Relaxed structures from a DFT study of interstitial N near the interface of amorphous Al2O3 on amorphous InGa3Zn2O8

They can include metastable forms and reference structures, such as a clean host or a free molecule. Learned potentials proposed many of the starting structures, and made any amorphous part.

A periodic cell (Al52Ga30In10NO158Zn20, charge -1), relaxed in r2SCAN:
271
Lattice="11 0 0 0 11 0 0 0 25.3497" pbc="T T T"
Ga 8.421 3.957 0.23
O 0.873 9.941 0.165
O 7.494 9.394 0.406
In 2.626 3.761 0.453
Zn 7.109 0.292 0.551
O 5.517 7.061 0.6
Zn 3.638 0.581 0.687
Ga 5.595 5.148 0.999
O 9.044 5.49 1.137
Ga 3.562 7.218 1.115
Ga 9.2 8.952 1.138
O 5.793 3.143 1.179
O 3.75 5.312 1.324
In 0.163 6.109 1.392
O 8.93 2.853 1.633
O 3.017 2.19 1.724
Zn 10.89 2.814 1.695
O 3.369 10.037 1.749
O 0.348 0.932 1.76
O 1.84 7.444 1.926
Zn 1.514 9.451 1.915
O 8.98 10.447 2.247
O 6.194 0.359 2.265
O 9.943 7.697 2.432
O 0.698 4.379 2.515
Ga 6.07 2.122 2.645
O 6.114 5.46 2.821
Zn 8.407 6.348 2.783
O 4.223 7.828 2.819
O 7.365 7.985 3.094
Ga 10.347 0.293 3.159
Zn 8.715 3.693 3.3
Ga 2.862 1.954 3.512
Ga 5.792 7.211 3.503
Ga 3.964 9.819 3.453
In 7.273 10.016 3.506
O 0.424 9.763 3.627
Zn 4.697 4.602 3.812
O 4.666 2.572 3.872
Zn 2.63 7.153 3.924
O 7.304 2.466 3.965
Ga 10.663 8.061 4.08
O 2.957 0.289 4.176
Ga 1.272 4.75 4.228
O 10.054 1.77 4.303
O 0.776 6.622 4.334
O 8.758 5.229 4.363
O 5.469 9.77 4.512
O 3.112 5.29 4.626
O 1.846 2.897 4.679
O 2.985 8.796 4.962
O 8.601 10.671 5.005
Zn 1.675 10.256 5.118
Ga 8.329 1.513 5.21
O 5.387 7.209 5.306
Ga 5.497 2.5 5.568
O 5.901 4.293 5.607
O 9.954 8.037 5.743
Zn 10.729 2.78 5.914
O 0.551 4.554 5.987
Ga 4.57 8.764 5.991
O 6.64 1.184 6.127
In 7.801 5.006 6.239
Zn 4.758 5.806 6.39
O 8.77 2.846 6.502
Zn 10.783 6.296 6.518
In 2.441 3.766 6.648
O 0.616 10.246 6.68
O 4.093 2.408 6.792
In 9.103 9.613 6.765
O 4.46 10.386 7.013
O 7.089 9.208 7.319
Ga 6.229 10.81 7.293
O 0.982 2.322 7.507
O 9.21 5.752 7.486
O 1.276 7.01 7.591
Zn 1.63 0.492 7.742
O 6.297 5.988 7.679
O 3.641 5.057 7.769
O 4.185 8.011 7.822
Ga 0.833 8.718 7.794
O 8.98 0.306 8.098
Ga 4.49 1.894 8.506
In 8.043 2.18 8.462
O 10.122 8.916 8.559
O 6.144 1.089 8.706
Zn 2.884 6.676 8.704
Ga 3.858 9.742 8.734
In 6.175 7.806 8.788
O 2.008 9.561 8.902
O 3.191 0.724 8.963
Ga 5.471 4.816 8.954
O 7.145 3.961 9.077
Zn 8.821 5.091 9.229
Ga 0.378 2.673 9.251
O 9.657 3.196 9.524
O 4.539 3.285 9.698
O 5.442 9.625 9.726
O 1.629 3.935 9.796
Ga 9.616 10.9 9.817
O 0.238 0.881 9.889
Ga 9.507 7.896 9.949
O 4.862 6.276 9.974
O 7.782 7.324 10.002
Zn 1.903 0.044 10.393
O 10.07 6.217 10.382
Zn 6.313 0.17 10.569
O 8.201 0.956 10.581
O 2.141 6.938 10.64
Ga 3.095 3.354 10.819
O 9.784 9.455 11.043
In 0.779 5.406 11.146
O 2.995 9.81 11.331
O 2.471 1.782 11.548
In 9.127 2.574 11.639
Zn 7.835 6.298 11.724
Ga 4.42 6.385 11.758
Ga 2.196 8.306 11.913
O 5.319 1.023 12.03
O 10.986 3.534 11.977
O 3.496 4.698 12.036
O 8.208 4.452 12.125
O 6.075 6.897 12.408
Zn 3.672 0.191 12.513
O 10.28 1.107 12.844
Ga 1.062 1.583 12.783
Ga 9.845 9.097 12.878
O 3.5 7.492 12.984
O 8.51 7.806 13.001
O 0.639 8.347 13.01
O 0.632 5.662 13.272
Ga 6.171 1.884 13.368
O 1.953 0.089 13.48
Ga 6.743 8.242 13.519
O 8.012 2.136 13.61
O 5.968 3.695 13.638
Al 0.07 4.072 13.695
O 6.587 10.041 13.746
Al 7.815 4.094 13.811
Zn 4.089 4.155 13.751
O 1.301 2.865 14.05
Al 0.714 7.071 14.273
O 9.713 10.037 14.45
Ga 9.451 0.961 14.583
O 9.543 4.053 14.574
O 7.497 5.616 14.764
Al 3.756 7.531 14.819
O 4.21 5.728 15.001
O 5.512 1.375 15.081
O 5.775 7.633 15.072
O 3.395 9.342 15.066
Al 2.027 10.51 15.115
O 2.105 6.826 15.264
O 10.357 7.307 15.334
Al 6.491 10.864 15.274
O 3.305 3.457 15.482
Al 5.883 5.806 15.596
Al 8.787 6.518 15.683
Al 1.471 2.546 15.819
O 8.073 0.406 15.885
O 10.558 1.938 15.882
Al 2.565 5.157 15.859
O 2.321 0.996 16.01
Al 9.979 9.02 15.965
O 0.716 9.691 16.015
Al 4.816 2.72 16.128
O 0.866 4.321 16.051
O 8.283 8.23 16.064
Al 9.864 3.613 16.37
O 5.851 4.143 16.446
O 5.773 9.831 16.483
Al 6.612 8.231 16.704
Al 4.105 9.409 16.71
O 8.149 2.912 16.919
O 9.027 5.221 16.898
O 4.093 7.693 16.979
O 6.71 6.391 17.154
Al 7.368 4.459 17.335
Al 8.033 1.255 17.444
O 4.382 1.994 17.632
O 2.697 5.348 17.601
O 2.958 10.254 17.619
Al 1.215 9.678 17.744
O 1.62 2.586 17.767
Al 2.758 1.081 17.89
O 10.244 9.159 18.035
Al 2.931 7.025 18.119
O 10.378 3.51 18.192
Al 1.239 4.392 18.218
O 1.47 8.007 18.19
O 6.594 0.662 18.274
O 9.441 0.869 18.439
O 6.901 8.563 18.427
Al 0.003 1.853 18.52
O 0.176 5.788 18.5
O 0.969 0.257 18.553
Al 9.543 5.104 18.941
Al 7.313 6.868 18.908
Al 10.816 7.476 18.894
O 7.587 4.825 19.058
O 9.059 6.914 19.059
Al 5.222 1.611 19.18
Al 6.432 10.1 19.315
Al 9.544 10.302 19.289
O 3.476 1.003 19.636
O 4.774 9.394 19.586
O 3.505 6.872 19.763
O 1.905 4.312 20.002
O 6.082 2.937 20.096
O 6.024 6.483 20.071
O 8.027 10.153 20.124
O 0.54 1.945 20.234
Al 1.074 0.204 20.454
Al 6.223 4.731 20.494
O 2.197 9.79 20.507
O 5.791 0.495 20.577
O 0.273 7.532 20.602
Al 4.957 7.88 20.607
Al 3.864 10.535 20.619
O 9.87 4.756 20.667
O 10.529 10.378 20.712
Al 2.992 5.518 20.761
Al 1.341 3.124 21.205
O 4.435 4.61 21.285
Al 1.82 8.187 21.409
Al 6.672 1.839 21.462
Al 0.093 5.913 21.544
O 6.281 8.681 21.535
Al 7.653 9.644 21.774
O 1.869 6.282 21.89
O 3.642 8.228 21.882
O 8.351 2.349 21.987
O 7.251 4.884 22.01
O 2.757 2.557 22.179
Al 8.967 4.267 22.161
O 1.109 0.441 22.25
O 0.462 4.028 22.415
O 3.981 10.996 22.421
O 9.127 9.09 22.506
Al 10.672 10.197 22.538
Al 4.219 3.457 22.621
O 9.794 6.146 22.731
O 7.152 0.105 22.808
O 5.696 2.488 22.797
O 0.928 8.885 22.868
Al 2.578 0.947 22.971
O 4.967 6.279 23.322
Al 6.579 5.745 23.42
Al 9.142 7.58 23.45
Al 5.419 10.75 23.446
Al 8.546 1.319 23.46
Al 4.181 7.796 23.48
O 10.025 0.395 23.834
O 9.337 3.863 23.943
O 7.472 7.184 23.914
Al 0.116 3.925 24.116
O 5.304 9.097 24.084
O 4.159 3.486 24.395
Al 1.287 8.548 24.546
O 2.311 0.895 24.657
Al 5.806 2.604 24.711
O 2.928 7.868 24.744
O 7.59 1.92 24.827
O 6.719 4.583 24.821
O 5.265 0.801 24.884
Al 6.495 8.181 25.027
N 9.883 8.199 24.968
O 0.394 2.508 25.103
O 1.102 4.979 25.116
O 0.094 7.388 25.103
Al 0.581 0.709 25.256

A periodic cell (Al52Ga30In10NO158Zn20, charge -1), relaxed in r2SCAN:
271
Lattice="11 0 0 0 11 0 0 0 25.3497" pbc="T T T"
Ga 8.203 3.641 0.032
O 7.916 9.366 0.263
O 0.299 9.925 0.277
In 2.519 3.958 0.479
Zn 3.596 0.716 0.668
O 5.655 7.215 0.694
O 8.177 5.303 0.852
Ga 9.6 9.122 0.935
Zn 7.946 0.777 0.969
Ga 5.761 5.264 0.972
Ga 3.536 7.315 0.954
O 3.817 5.463 1.116
O 5.88 3.231 1.165
O 1.579 7.731 1.193
O 8.927 2.578 1.427
In 0.054 6.22 1.387
O 3.084 2.324 1.681
Zn 10.822 2.962 1.655
O 3.316 10.145 1.726
O 0.424 1.064 1.758
N 9.174 5.313 1.94
Zn 1.475 9.704 1.868
O 6.391 0.472 2.177
O 9.062 10.625 2.182
O 0.993 4.378 2.318
O 9.949 7.981 2.399
Ga 6.073 2.195 2.635
O 3.978 7.841 2.751
O 6.023 5.532 2.862
Ga 10.398 0.449 3.164
Zn 8.643 3.922 3.22
Zn 8.499 6.609 3.248
O 7.285 8.06 3.202
Ga 5.659 7.302 3.339
Ga 2.854 2.045 3.444
Ga 3.876 9.889 3.434
In 7.308 10.082 3.448
O 0.494 9.925 3.627
O 0.947 6.706 3.818
O 4.686 2.596 3.88
O 7.384 2.613 3.885
Zn 4.779 4.624 3.931
Ga 10.833 8.183 3.996
Ga 1.321 4.783 4.089
O 2.96 0.395 4.159
Zn 2.808 7.153 4.242
O 10.074 1.877 4.316
O 5.432 9.803 4.395
O 1.828 2.948 4.635
O 3.121 5.254 4.717
O 8.769 5.316 4.688
O 2.943 8.923 5.005
O 8.626 10.742 4.966
Ga 8.328 1.612 5.159
O 5.155 7.248 5.167
Zn 1.685 10.442 5.164
Ga 5.421 2.501 5.613
O 5.863 4.282 5.71
O 10.12 8.072 5.662
O 0.545 4.712 5.832
Zn 10.687 2.949 5.887
O 6.63 1.205 6.038
Ga 4.599 8.863 5.954
Zn 4.768 5.897 6.414
O 8.769 2.852 6.549
In 7.769 4.984 6.451
In 2.431 3.878 6.575
Zn 10.685 6.316 6.562
In 9.13 9.625 6.695
O 0.59 10.33 6.692
O 4.002 2.424 6.791
O 4.508 10.455 6.979
O 7.091 9.217 7.224
Ga 6.287 10.855 7.273
O 0.945 2.475 7.481
O 1.319 7.041 7.463
O 9.222 5.809 7.656
O 6.272 6.081 7.68
Ga 0.854 8.743 7.73
Zn 1.522 0.611 7.773
O 3.643 5.103 7.787
O 4.197 8.061 7.787
O 8.912 0.269 8.103
Ga 4.449 1.917 8.494
In 8.049 2.187 8.492
O 10.127 8.867 8.475
O 6.13 1.142 8.667
Zn 2.854 6.732 8.711
Ga 3.848 9.789 8.672
In 6.172 7.872 8.798
O 3.149 0.734 8.922
O 7.115 4.01 8.93
Ga 5.409 4.857 8.931
O 2.015 9.529 8.89
Ga 0.366 2.735 9.247
Zn 8.805 5.083 9.357
O 9.64 3.211 9.579
O 4.521 3.297 9.698
O 5.436 9.694 9.679
O 0.25 0.885 9.764
O 1.61 3.96 9.848
Ga 9.602 10.918 9.809
Ga 9.508 7.898 9.893
O 4.85 6.312 9.985
O 7.764 7.404 10.022
Zn 1.895 0.015 10.368
O 10.007 6.247 10.512
Zn 6.304 0.213 10.553
O 8.2 0.988 10.575
O 2.063 6.933 10.615
Ga 3.083 3.347 10.841
O 9.822 9.463 10.998
In 0.738 5.396 11.216
O 2.986 9.792 11.322
O 2.459 1.743 11.516
In 9.162 2.569 11.698
Zn 7.9 6.329 11.742
Ga 4.468 6.359 11.786
Ga 2.196 8.278 11.897
O 5.317 1.016 12.04
O 10.993 3.532 12.075
O 8.176 4.437 12.107
O 3.532 4.678 12.054
O 6.111 6.877 12.431
Zn 3.675 0.158 12.509
O 10.293 1.034 12.816
Ga 1.07 1.528 12.777
Ga 9.869 9.104 12.849
O 3.51 7.472 12.972
O 8.526 7.829 13.001
O 0.644 8.332 13.011
O 0.673 5.645 13.316
Ga 6.184 1.847 13.392
O 1.971 0.041 13.492
Ga 6.759 8.232 13.544
O 8.028 2.094 13.614
O 5.985 3.659 13.662
Zn 4.105 4.114 13.77
Al 7.821 4.087 13.808
O 6.579 10.029 13.767
Al 0.16 4.057 13.851
O 1.376 2.775 14.034
Al 0.722 7.07 14.292
O 9.719 10.014 14.445
Ga 9.451 0.925 14.582
O 9.53 4.013 14.575
O 7.502 5.601 14.773
Al 3.768 7.509 14.814
O 4.214 5.702 15.002
O 5.523 1.35 15.105
O 5.78 7.61 15.088
O 3.407 9.306 15.092
Al 2.036 10.468 15.134
O 2.119 6.826 15.279
O 10.355 7.279 15.347
Al 6.488 10.834 15.306
O 3.317 3.429 15.508
Al 5.888 5.786 15.613
Al 8.786 6.491 15.712
Al 1.507 2.509 15.81
O 0.847 4.299 15.848
Al 2.554 5.138 15.845
O 8.079 0.365 15.904
O 10.564 1.905 15.87
O 2.325 0.951 16.035
Al 9.976 8.994 15.958
O 0.709 9.655 16.031
O 8.288 8.213 16.078
Al 4.821 2.689 16.156
Al 9.84 3.562 16.366
O 5.851 4.12 16.467
O 5.771 9.796 16.508
Al 6.622 8.21 16.736
Al 4.107 9.357 16.745
O 8.147 2.863 16.939
O 9.035 5.179 16.908
O 4.108 7.641 17.011
O 6.737 6.367 17.163
Al 7.373 4.417 17.35
Al 8.032 1.203 17.472
O 4.379 1.933 17.643
O 2.651 5.302 17.591
O 2.942 10.197 17.634
O 1.624 2.58 17.755
Al 1.199 9.629 17.767
Al 2.753 1.023 17.908
Al 2.93 6.976 18.137
O 10.261 9.126 18.09
O 10.397 3.477 18.178
O 1.47 7.958 18.213
O 6.61 0.598 18.314
Al 1.27 4.347 18.328
O 9.443 0.825 18.468
Al 0.001 1.814 18.522
O 6.933 8.534 18.458
O 0.973 0.23 18.565
O 0.195 5.738 18.551
Al 7.329 6.832 18.925
Al 10.832 7.437 18.947
Al 9.549 5.06 18.952
O 7.605 4.772 19.067
O 9.075 6.866 19.079
Al 5.204 1.53 19.188
Al 9.542 10.26 19.337
Al 6.454 10.041 19.404
O 4.782 9.345 19.598
O 3.469 0.92 19.652
O 3.523 6.807 19.768
O 6.011 6.421 20.037
O 6.034 2.898 20.074
O 1.945 4.27 20.051
O 0.535 1.913 20.24
O 8.055 10.093 20.215
Al 1.066 0.167 20.473
Al 6.204 4.684 20.484
O 5.78 0.442 20.595
Al 4.976 7.825 20.603
O 2.158 9.744 20.551
O 9.891 4.692 20.674
O 0.274 7.492 20.662
Al 3.851 10.441 20.675
Al 3.014 5.504 20.815
O 10.523 10.333 20.767
Al 1.368 3.054 21.231
O 4.433 4.581 21.341
Al 6.62 1.808 21.442
Al 1.807 8.166 21.523
O 6.351 8.589 21.505
Al 0.142 5.833 21.562
O 3.675 8.286 21.843
O 8.306 2.324 21.905
O 1.905 6.286 21.929
Al 7.702 9.552 21.877
O 7.265 4.89 21.953
Al 8.92 4.185 22.1
O 2.748 2.421 22.173
O 1.098 0.392 22.268
O 0.562 4.042 22.407
O 4 10.929 22.478
Al 4.159 3.381 22.617
Al 10.715 10.174 22.598
O 9.188 9.049 22.719
O 7.181 0.086 22.804
O 5.638 2.434 22.773
O 9.883 6.053 22.78
Al 2.571 0.833 23.036
O 0.903 8.822 23.04
O 5.053 6.453 23.264
Al 8.507 1.305 23.378
Al 6.602 5.78 23.361
Al 4.302 7.974 23.443
Al 5.465 10.847 23.543
Al 9.321 7.47 23.586
O 10.018 0.482 23.854
O 9.327 3.745 23.851
O 7.623 7.115 23.982
Al 0.08 4.032 24.076
O 5.501 9.169 24.113
O 3.979 3.446 24.367
O 6.497 4.478 24.587
O 2.989 8.04 24.621
O 2.15 0.591 24.692
O 7.518 1.931 24.721
Al 5.659 2.662 24.701
Al 1.141 8.372 24.789
O 5.117 0.928 24.87
O 0.948 5.218 25.04
O 10.347 7.691 25.03
O 0.536 2.643 25.076
Al 6.709 8.239 25.062
Al 0.46 0.805 25.242

A periodic cell (Al52Ga30In10NO158Zn20, charge -1), relaxed in r2SCAN:
271
Lattice="11 0 0 0 11 0 0 0 25.3497" pbc="T T T"
Ga 8.386 4.038 0.151
In 2.497 3.9 0.329
O 7.852 9.431 0.303
O 0.355 10.03 0.298
Zn 7.529 0.359 0.72
Zn 3.619 0.759 0.679
O 5.619 7.221 0.786
Ga 5.536 5.207 0.897
Ga 9.629 9.182 0.919
Ga 3.485 7.346 0.984
O 3.69 5.465 1.115
O 8.994 5.576 1.097
O 5.782 3.156 1.175
O 1.594 7.826 1.225
In 0.045 6.302 1.281
O 8.909 2.932 1.551
Zn 10.862 3.028 1.578
O 0.344 1.159 1.71
O 2.988 2.362 1.671
O 3.342 10.19 1.739
Zn 1.496 9.773 1.899
O 6.275 0.364 2.211
O 9.018 10.623 2.155
O 0.693 4.554 2.378
O 9.897 7.885 2.357
Ga 6.041 2.115 2.618
Zn 8.372 6.458 2.747
O 6.01 5.48 2.753
O 3.955 7.862 2.764
Ga 10.343 0.485 3.103
O 7.28 8.005 3.126
Zn 8.648 3.729 3.244
Ga 5.642 7.269 3.248
Ga 2.812 2.063 3.442
Ga 3.897 9.923 3.453
In 7.325 10.023 3.465
O 0.415 9.933 3.595
O 7.281 2.474 3.943
O 4.647 2.571 3.86
Zn 4.761 4.601 3.877
O 0.977 6.795 3.899
Ga 10.754 8.167 3.975
O 2.893 0.402 4.139
Ga 1.253 4.872 4.09
O 10.006 1.892 4.283
O 8.719 5.276 4.295
Zn 2.838 7.179 4.295
O 5.454 9.824 4.42
O 1.748 2.988 4.584
O 3.107 5.242 4.67
O 2.98 8.959 5.027
O 8.63 10.702 4.974
O 5.164 7.235 5.11
Zn 1.639 10.397 5.136
Ga 8.319 1.55 5.209
Ga 5.487 2.483 5.556
O 5.901 4.29 5.606
O 10.09 8.059 5.658
Zn 10.712 2.949 5.845
O 0.529 4.742 5.84
Ga 4.653 8.867 5.95
O 6.664 1.206 6.148
In 7.812 5.014 6.204
Zn 4.809 5.892 6.386
O 8.77 2.897 6.498
In 2.451 3.885 6.52
Zn 10.759 6.365 6.61
O 4.05 2.448 6.738
In 9.13 9.598 6.709
O 0.605 10.32 6.711
O 4.552 10.457 6.997
O 7.101 9.179 7.233
O 0.956 2.493 7.441
Ga 6.327 10.834 7.375
O 9.188 5.776 7.483
O 1.349 7.063 7.518
O 6.318 6.026 7.632
O 3.662 5.102 7.736
Zn 1.522 0.635 7.754
O 4.24 8.049 7.76
Ga 0.878 8.767 7.782
O 8.86 0.278 8.083
Ga 4.447 1.921 8.448
In 8.038 2.235 8.474
O 10.134 8.886 8.491
O 6.125 1.163 8.718
Zn 2.922 6.721 8.712
Ga 3.88 9.776 8.664
In 6.196 7.819 8.782
O 3.146 0.737 8.884
Ga 5.437 4.833 8.921
O 2.062 9.49 8.945
O 7.122 4.011 9.059
Ga 0.368 2.748 9.217
Zn 8.786 5.156 9.254
O 9.65 3.237 9.532
O 5.49 9.687 9.649
O 0.261 0.874 9.7
O 4.495 3.29 9.667
O 1.63 3.936 9.843
Ga 9.596 10.939 9.787
O 4.868 6.302 9.944
Ga 9.532 7.897 9.92
O 7.818 7.256 9.961
O 10.169 6.243 10.315
Zn 1.93 0.036 10.359
Zn 6.303 0.24 10.569
O 8.217 1.011 10.569
O 2.264 6.895 10.715
Ga 3.086 3.305 10.847
O 9.774 9.47 10.991
In 0.794 5.392 11.213
O 3.011 9.809 11.341
O 2.45 1.706 11.537
In 9.166 2.601 11.674
Zn 7.747 6.297 11.735
Ga 4.313 6.403 11.729
O 3.519 4.655 12.046
Ga 2.206 8.324 11.956
O 5.317 1.018 12.059
O 10.966 3.575 12.059
O 8.168 4.46 12.124
O 5.995 6.924 12.381
Zn 3.701 0.131 12.572
O 10.298 1.039 12.813
Ga 1.09 1.444 12.829
Ga 9.814 9.081 12.835
O 8.45 7.824 12.952
O 0.601 8.311 12.977
O 3.471 7.497 13.058
O 0.729 5.628 13.314
Ga 6.189 1.838 13.416
Ga 6.685 8.227 13.534
O 8.035 2.091 13.61
O 1.998 10.978 13.554
O 5.991 3.65 13.682
Al 0.15 4.05 13.834
Zn 4.129 4.15 13.768
Al 7.821 4.085 13.819
O 6.537 10.024 13.787
O 1.353 2.754 14.024
Al 0.739 7.06 14.275
O 9.682 10.007 14.415
Ga 9.43 0.931 14.579
O 9.524 4.019 14.579
O 7.49 5.593 14.787
Al 3.766 7.526 14.91
O 4.203 5.703 15.032
O 5.514 1.34 15.12
O 5.8 7.596 15.121
O 3.454 9.31 15.193
Al 2.078 10.441 15.227
O 2.094 6.828 15.323
O 10.338 7.266 15.286
Al 6.466 10.816 15.337
O 3.305 3.426 15.499
Al 5.88 5.777 15.643
Al 8.791 6.465 15.711
Al 1.477 2.507 15.805
O 0.816 4.288 15.83
Al 2.527 5.119 15.833
O 8.068 0.356 15.917
O 10.548 1.901 15.875
Al 9.964 8.978 15.897
O 2.314 0.975 16.04
O 0.669 9.643 16.046
O 8.315 8.19 16.114
Al 4.803 2.682 16.163
Al 9.841 3.56 16.379
O 5.847 4.104 16.49
O 5.791 9.773 16.556
Al 6.657 8.2 16.77
O 9.046 5.173 16.923
Al 4.141 9.34 16.918
O 8.153 2.846 16.961
O 4.084 7.6 17.009
O 6.741 6.341 17.193
Al 7.381 4.4 17.364
Al 8.025 1.177 17.505
O 4.372 1.901 17.645
O 2.603 5.266 17.579
O 2.853 10.197 17.596
O 1.599 2.578 17.755
Al 1.13 9.607 17.797
Al 2.718 1.022 17.904
Al 2.879 6.935 18.098
O 10.383 3.478 18.224
O 1.443 7.928 18.237
O 10.275 9.114 18.192
O 6.636 0.568 18.388
Al 1.279 4.311 18.383
O 9.437 0.821 18.511
O 6.934 8.485 18.503
O 0.961 0.234 18.573
Al 10.988 1.807 18.552
O 0.219 5.697 18.736
Al 9.546 5.029 19.043
Al 7.335 6.795 18.954
Al 10.817 7.433 19.022
O 7.601 4.737 19.095
O 9.078 6.824 19.121
Al 5.215 1.484 19.176
O 4.662 9.353 19.384
Al 9.556 10.267 19.411
Al 6.46 9.915 19.592
O 3.421 0.92 19.658
O 3.562 6.742 19.687
O 2.047 4.198 20.048
O 6.043 2.841 20.108
O 6.045 6.411 20.112
O 0.572 1.931 20.248
O 8.119 10.015 20.323
Al 4.903 7.825 20.446
Al 1.136 0.18 20.462
Al 6.209 4.644 20.505
O 5.699 0.401 20.617
O 2.194 9.721 20.578
Al 3.884 10.439 20.639
O 0.242 7.502 20.742
O 9.8 4.709 20.815
Al 3.072 5.469 20.783
O 10.596 10.372 20.788
O 6.182 8.875 21.181
Al 1.471 3.007 21.255
Al 6.609 1.715 21.45
O 4.487 4.577 21.361
Al 1.823 8.158 21.546
Al 0.207 5.794 21.571
O 3.718 8.168 21.82
O 8.316 2.163 21.934
O 1.968 6.273 21.864
O 7.224 4.713 22.007
Al 7.723 9.258 21.962
Al 8.818 3.922 22.083
O 2.865 2.428 22.214
O 1.163 0.456 22.259
O 0.658 4.034 22.372
O 4.001 10.867 22.492
O 7.562 7.426 22.622
Al 10.789 10.233 22.597
Al 4.272 3.388 22.654
O 5.721 2.386 22.828
O 9.341 9.135 22.796
O 7.186 10.944 22.856
Al 2.631 0.843 23.042
O 10.354 6.083 23.073
O 1.004 8.894 23.058
Al 6.719 5.81 23.344
Al 8.48 1.161 23.44
Al 4.308 7.848 23.435
O 5.09 6.326 23.462
Al 5.472 10.744 23.514
Al 9.509 7.509 23.574
O 9.293 3.864 23.842
O 10.085 0.533 23.872
Al 0.036 4.362 23.966
N 7.815 7.075 24.15
O 5.529 9.057 24.051
O 4.14 3.467 24.408
O 3.015 8.041 24.626
O 2.174 0.728 24.702
Al 5.803 2.561 24.748
O 7.599 1.861 24.81
O 6.689 4.566 24.789
Al 1.202 8.483 24.808
O 5.195 0.818 24.893
O 0.518 2.817 25.014
O 1.057 5.319 25.053
O 10.437 7.837 25.072
Al 6.683 8.213 25.124
Al 0.453 0.922 25.192
